Formula	Space group	System	Method	Result	lab value
Al2 Mg3 Se6	R3, No. 146	-	hybrid DFT (HSE06)	calculated Eg^dir 3.15 eV	-
C1 Mn2 Zn1	P63/mmc, No. 194	-	DFT (r2SCAN)	calculated bandgap energy 0.00 eV	-
Hf5Co	Cmcm	(023) surface, no spin	DFT (r2SCAN)	surface energy γ 1.96 J/m^2	-
Cu1 S8 Sc5	F-43m, No. 216	-	hybrid DFT (HSE06)	net magnetization 0.00 μ_B/atom	-
As1 S2	P21, No. 4	-	hybrid DFT (HSE06)	calculated Eg^dir 2.06 eV	-
Co2 Mn1	P-3m1, No. 164	-	DFT (r2SCAN)	shear modulus G 84 GPa; E-modulus 214 GPa	-
Cu1 La3 Se7 Sn1	P63, No. 173	-	hybrid DFT (HSE06)	calculated Eg^dir 2.31 eV; theoretical density 6.02 g/cm^3; ΔE vs. competing phases -36 meV atom⁻¹	density 6.1208 g/cm³ (hexagonal, calculated from X-ray cell)
Ca1 N6	Fddd, No. 70	-	diffusion Monte Carlo on cohesion (with LDA's fixed nodes)	DMC cohesive energy 4.43 eV per atom	-